DFT-r2SCAN gives Pd3NiHf3As4 (space group Pm) a number of 5d electrons per hafnium atom in filled states of 3.1, a barycentre of the filled part of the Hf 5d band referenced to the Fermi energy of -3.26 eV, a number of 3d electrons per nickel atom in filled states of 8.9, a barycentre of the filled part of the Ni 3d band referenced to the Fermi energy of -2.04 eV, a number of 4d electrons per palladium atom in filled states of 9.2 and a barycentre of the filled part of the Pd 4d band referenced to the Fermi energy of -3.75 eV.
DFT-r2SCAN predicts that Rh6TaTi (space group P4/mmm) has a Ti-3d N(E_F) per eV per Ti atom of 0.38, a Ta-5d N(E_F) per eV per Ta atom of 0.31 and a Rh-4d N(E_F) per eV per Rh atom of 0.52.